First-principles data

crystal & system & functional & remark & result \\
\hline
amorphous In-Ga-Zn-O (In:Ga:Zn = 1:2:1) & Ga atom (bonded to 5 O; 3.89 Å from the defect) at an O vacancy holding one H (charge +1; as H on metal; the missing O was bonded to 3 Ga; nearest metals Ga at 1.9 Å, Ga at 2.3 Å, Ga at 2.3 Å, Zn at 2.5 Å and Ga at 3.4 Å) & r²SCAN & such values missed their lab check; a learned potential made the glass; the sign means little, as η is near 1 & NQCC C_Q for Ga-71 -14.6 MHz; asymmetry parameter η of the electric field gradient tensor 0.91 \\
amorphous InGaZnO4 & Ga atom (bonded to 4 O; 3.79 Å from the defect) at an O vacancy (charge 0; the missing O was bonded to 1 In, 1 Ga and 1 Zn; nearest metals Zn at 1.7 Å, Ga at 1.7 Å, In at 2.5 Å, Ga at 2.6 Å and In at 2.9 Å) & HSE06 on r2SCAN geometries & such values missed their lab check; a learned potential made the glass; includes a lasting rearrangement of the glass & NQCC C_Q for Ga-71 32.9 MHz \\
amorphous In-Ga-Zn-O (In:Ga:Zn = 4:2:3) & Ga atom (bonded to 5 O; 2.76 Å from the defect) at interstitial H (charge +1; as a hydroxyl; nearest metals Ga at 2.4 Å, In at 2.7 Å, Ga at 2.8 Å, In at 2.8 Å and In at 2.8 Å) & HSE06 on r2SCAN geometries & such values missed their lab check; a learned potential made the glass & NQCC C_Q for Ga-71 -22.0 MHz \\
amorphous Ga$_{2}$O$_{3}$ (a-Ga$_{2}$O$_{3}$) & Ga atom (bonded to 5 O at 1.81 to 2.15 Å), sample 3, generated by quenching, no defect introduced & r²SCAN & such values missed their lab check; a learned potential made the glass & NQCC C_Q for Ga-71 -24.0 MHz; asymmetry parameter η of the electric field gradient tensor 0.76 \\